First-principles data

compound  space group  system  theory  remark  result
InGaZnO$_{4}$ (amorphous)  -  In atom (bonded to 5 O; to 6 O without the defect; 2.05 Å from the defect) at an O vacancy holding one H (charge -1; as H on metal; the missing O was bonded to 3 In and 1 Zn; nearest metals In at 2.1 Å, In at 2.1 Å, In at 2.4 Å, Zn at 2.4 Å and Zn at 3.0 Å)  r2SCAN  not checked against measurements; a learned potential made the glass; it may ionize in a larger cell; metals trap two of the electrons, and in HSE06 such forms are almost never as stable as charge +1; without the cell's charged background, about 0.2 eV higher per unit of positive charge; with the core hole its sign may differ  initial-state In 1s binding-energy shift (relative to its element's mean in the defect-free film) 0.02 eV; initial-state In 1s binding-energy shift (relative to the same atom without the defect) 0.34 eV
3C-GaP  -  point defect Ga$_\text{i}$, net magnetization 1 μB (q = +2), 0 μB (q = +1), metastable geometry for q = +1  DD-r²SCAN  such values missed their lab check  emission width at 0 K (electron capture at charge +2) 0.14 eV; emission width at 0 K (hole capture at charge +1) 0.15 eV
amorphous In-Ga-O with In:Ga = 1:2  -  O atom (bonded to 3 In and 1 Ga; 2.67 Å from the defect) at an O vacancy (charge 0; the missing O was bonded to 1 In and 2 Ga; nearest metals Ga at 1.5 Å, In at 1.5 Å, Ga at 2.5 Å, Ga at 3.3 Å and In at 3.4 Å)  HSE06 on r²SCAN geometries  such values missed their lab check; a learned potential made the glass  quadrupole coupling C_Q of ¹⁷O -3.21 MHz
BHF$_{2}$(a) → BF$_{2}$(a) + H(a) on the Rh(100) facet  -  -  optB88-vdW//rev-vdW-DF2  not checked against measurements  reaction energy (each species adsorbed separately) -1.05 eV
amorphous InGaZnO_x (In/Ga/Zn molar ratio 5/1/6)  -  O atom (neighbours In at 2.09 Å (which has 6 O), In at 2.10 Å (6 O), In at 2.23 Å (6 O)), defect-free, melt-quenched sample 6, broadened by 1 eV, energy scale aligned to the experimental peak of ZnO  LAK with a full core hole on r²SCAN geometries  not checked against measurements; a learned potential made the glass  peak cross-section of the O K-edge absorption (1st of 4 peaks) 0.99 Mb; peak cross-section of the O K-edge absorption (2nd of 4 peaks) 0.65 Mb; peak cross-section of the O K-edge absorption (3rd of 4 peaks) 0.79 Mb; peak cross-section of the O K-edge absorption (4th of 4 peaks) 0.44 Mb
amorphous In-Ga-Zn oxide (In:Ga:Zn = 10:1:1)  -  O atom (bonded to 3 In and 1 Zn at 1.98 to 2.22 Å), defect-free, quenched sample 7  r2SCAN  such values missed their lab check; a learned potential made the glass  quadrupole coupling C_Q of ¹⁷O 1.02 MHz; field-gradient asymmetry η 0.81
one adsorbed Sb atom on an W(100) substrate  -  -  r²SCAN+rVV10  this method missed its lab check on barriers; the slab's magnetism may be an artefact  hopping diffusion barrier in the easiest direction 1.254 eV; hopping diffusion barrier in the second easiest direction 1.464 eV
α-cristobalite SiO2(101) with 4.9 single silanols per nm²  -  reaction O-Si(OEt)3* → O-SiH(OEt)2* + MeCH=O (β-hydride elimination; following O-H* + Si(OEt)4 → O-Si(OEt)3* + EtOH; the grafted Si is bonded to one O of the surface), 1.63 nm² cell  HSE06-D3(BJ)//r²SCAN+rVV10  not checked against measurements  activation barrier 3.32 eV; reverse barrier (from the adsorbed products) 1.37 eV
bulk AlP (F-43m) in which Be substitutes for 6.25% of the Al (N_Be = 1.5×10²¹ cm⁻³)  -  regularly spaced neutral dopants, constrained to the pristine r2SCAN cell, no SO coupling  r2SCAN  not checked against measurements  Fermi level below the valence band edge 0.201 eV; Fermi level below the conduction band edge 2.121 eV
hydroxylated bixbyite In$_{2}$O$_{3}$(111) surface with 3.4 bridging OH groups per nm²  -  N atom (in C9H17N2Zr; bonded to 2 C and Zr, and to In of the surface) of the adsorbed product of the step O-H* + ZrCp(NMe2)3 → O-Zr(C5H5)(NMe2)2* + HNMe2, adsorbate coverage of 0.56 per nm²  HSE06 ΔSCF on r²SCAN+rVV10 geometries  its lab check passed, but had no case like this; the product may have lower forms  core-level N 1s binding energy (from the vacuum level of the adsorbate-free surface, calibrated to one measured line) 402.81 eV
amorphous In-Ga-Zn oxide (In:Ga:Zn = 1:3:6)  -  Ga atom (with a share of the trapped electrons; neighbours O at 1.86, 1.88 and 1.90 Å; nearest metal Zn at 2.45 Å; 1.64 Å from the defect) at an O vacancy (charge 0; the missing O was bonded to 1 Ga and 3 Zn; nearest metals Zn at 1.5 Å, Ga at 1.6 Å, Zn at 2.0 Å, Zn at 2.7 Å and Zn at 3.5 Å)  r2SCAN  a learned potential made the glass  gain of s electrons in the atom's sphere (relative to the same atom without the defect) 0.07
bare TiO$_{2}$ anatase (101) surface  -  surface Ti atom (bonded to 5 O, and to F of the adsorbate; 0.8 Å below the adsorbate-free surface's top heavy atom) beside intact adsorbed BF3, adsorbate coverage of 0.86 per nm²  r²SCAN+rVV10  -  shortest bond length Ti-O 1.84 Å; longest bond length Ti-O 2.00 Å; bond length Ti-F (to the adsorbate) 2.03 Å
Ru$_{2}$Al$_{3}$  I4/mmm, No. 139  vacancy-assisted Rh migration, starting from Rh_Al + V_Al, lowest-energy pair with Rh moved to the Ru site  PBEsol on r²SCAN geometries  the same calculation in r2SCAN missed its lab check; an upper bound  activation energy of diffusion at a fixed vacancy concentration 0.68 eV
(100) face of TiN with no adsorbed species  -  one impact of a neutral 25 eV Ar atom, 0° (normal) incidence, 1.08 Å from N at the surface top and 1.12 Å from Ti 0.2 Å below the top, 0 K, depth below the topmost host atom, negative for positions above it  r²SCAN molecular dynamics  one trajectory, not a mean  kinetic energy of the projectile (at 1.2 fs) 25.03 eV; kinetic energy of the projectile (at 7.1 fs) 25.01 eV; kinetic energy of the projectile (at 13 fs) 24.80 eV; kinetic energy of the projectile (at 19 fs) 23.23 eV; kinetic energy of the projectile (at 25.5 fs) 15.89 eV; kinetic energy of the projectile (at 30.4 fs) 6.91 eV
Si(100)-(2×1):F with one F per dimer atom  -  etch step (*Si)2SnF2 → the surface without it + SnF2(g) (SnF2 leaving; once the site has reacted with 1 F2; Sn in place of the reacting Si atom), in-plane cell area of 1.18 nm²  r²SCAN+rVV10  -  zero-point correction to the reaction energy (to the separated products) -0.08 eV
Zn(C$_{2}$H$_{5}$)$_{2}$ on acac-precovered Ru(0001) (2.5 acac/nm²)  -  1.59 nm² cell, acac: acetylacetonate  rev-vdW-DF2  an adsorbed state may be short-lived; only a state on top of the layer, and a chemisorbed one may have been missed  longest Zn-C bond length within the adsorbate 1.96 Å; longest C-C bond length within the adsorbate 1.54 Å
the reaction SiH4* + F* → SiH3* + HF* on Si-terminated tetragonal WSi2(112) precovered with 16.9 F per nm²  -  1.24 nm² cell  RPBE//rev-vdW-DF2  the surface itself rearranges; the layer rearranges into a higher form than its reference, and a lower one may exist; the layer has a lower arrangement that the search missed; may include a further rebuilding of the surface  reverse activation barrier from the separately adsorbed products 2.03 eV
theta-Al$_{2}$O$_{3}$  -  (Si$_\text{Al}$ + Si$_\text{Al}$) complex, charge -1, spin 1/2, on the Al site with 4 O at a mean 1.77 Å and the Al site with 6 O at a mean 1.93 Å, about Cs symmetry, nucleus: O with 3 Al at 1.77 to 1.82 Å, 3.25 Å from the atom with the most spin  r²SCAN on HSE06 geometries  this charge is never the stable one  quadrupole coupling eQVzz/h of ¹⁷O 3.42 MHz; net spin on the atom (in its Voronoi cell) 0.057 electrons
hydroxylated monoclinic HfO2(001), with 7.6 bridging OH per nm², then modified (OH replaced by F: 5.7 per nm²)  -  recoil ejection of Hf from the surface, kick along the outward normal to Hf, 4 Hf-O and 2 Hf-F bonds to the surface, 1.16 Å below the highest atom, 1.06 nm² cell at 0 K  r²SCAN molecular dynamics  not checked against measurements; may be off, as the trajectory didn't conserve energy well; it passes close to another atom; from the kinematics of one elastic head-on hit from behind, so not a sputtering threshold  minimum He ion energy to give the threshold recoil 244 eV; minimum Ne ion energy to give the threshold recoil 57.4 eV; minimum Ar ion energy to give the threshold recoil 35.0 eV; minimum Kr ion energy to give the threshold recoil 24.1 eV; minimum Xe ion energy to give the threshold recoil 21.4 eV; minimum electron energy to give the threshold recoil 904 keV
bare Ge(111)-(2×2) with adatoms and rest atoms, with adsorbed O$_{2}$  -  0.60 intact molecules per nm²  ωB97M-V//r²SCAN+rVV10  the same calculation in r2SCAN+rVV10 missed its lab check; at best metastable, as a reacted form is lower in r2SCAN+rVV10; a bond of the surface opens  adsorption energy (negative if bound) -1.07 eV
Al$_{2}$O$_{3}$ layer on the (001) surface of germanium  -  O atom (bonded to 2 Al at 1.87 to 1.90 Å and 1 Ge at 1.91 Å; 3.4 Å from the defect's centre; 1.3 Å into the amorphous Al2O3 from the interface) at a Ge dangling bond (backed by three Ge) with N in place of the Ge (charge -1; spin moment 1 μB; 1.1 Å into the Ge from the interface) in a stack  HSE06 ΔSCF  atoms' shifts narrowly missed their lab check; one small model of the interface; the mean of any spin-split line  core-level O 1s binding-energy shift (relative to the mean line inside the amorphous Al2O3 without the defect) -0.77 eV
amorphous In-Zn-O with In:Zn = 5:1  -  O atom (bonded to 3 In; 3.74 Å from the defect) at interstitial H (charge +1; as a hydroxyl; nearest metals Zn at 2.4 Å, In at 2.7 Å, In at 2.8 Å, In at 3.0 Å and In at 3.5 Å)  HSE06 on r²SCAN geometries  such values missed their lab check; a learned potential made the glass  quadrupole coupling C_Q of ¹⁷O 5.78 MHz
amorphous In-Ga-Zn oxide (In:Ga:Zn = 2:1:2)  -  O atom (neighbours Ga at 1.85 Å (which has 5 O), Zn at 1.97 Å (4 O), In at 2.20 Å (6 O), In at 2.58 Å (6 O)), defect-free, quenched sample 6  HSE06 ΔSCF on r²SCAN geometries  not checked against measurements; a learned potential made the glass  core-level O 1s binding-energy shift (relative to its element's mean in the defect-free film) -0.45 eV
hydroxylated (0001) slab of wurtzite ZnO (bridging OH: 5.6 nm⁻²)  -  F atom (bonded to Zn of the surface) of intact adsorbed ClF3, adsorbate coverage of 0.92 per nm²  PBEsol ΔSCF on r²SCAN+rVV10 geometries  not checked against measurements; the slab has an unscreened polarization field; partly dissociated, with a bond stretched by over 18%; at best metastable, as a reacted form is lower; a bond of the surface opens  core-level F 1s binding-energy shift (relative to F bonded to Cl in gaseous ClF3, 1.71 Å from its heavy neighbour) -5.45 eV